crystal & space group & case & functional & density of electronic states g(E) within roughly 0.4 eV on either side of the Fermi level [states/eV per atom] & near-E$_{F}$ spin polarization [%] & VRH shear modulus G [GPa] & VRH-averaged elastic modulus E [GPa] & highest spin moment of any atom [Bohr magnetons] & ν$_{H}$ \\
\hline
MnPbSb2O8 & Cmmm & on the lattice of MnSnSb2O8 & r2SCAN & 0.163 & 70.09 & 63.71 & 173.4 & 4.054 & 0.361 \\